{"compound": "Ru(0001), with a full layer of H in fcc hollows", "system": "surface Ru atom (bonded to 3 H and 9 Ru, and to Si of the adsorbate; 0.3 Å above the adsorbate-free surface's top heavy atom; one of 2 alike) beside reacted SiH2(NHtBu)2 (turned into C8H23N2Si (with H from the slab, on Ru)), coverage 0.63 per nm²", "method": "RPBE ΔSCF on r²SCAN+rVV10 geometries", "remark": "its lab check passed, but had no case like this; other products may be lower", "BE(Ru 3d5/2) relative to the Fermi edge with single-line experimental calibration [eV]": 280.00, "Ru 3d5/2 binding energy shift relative to the substrate peak [eV]": 0.00}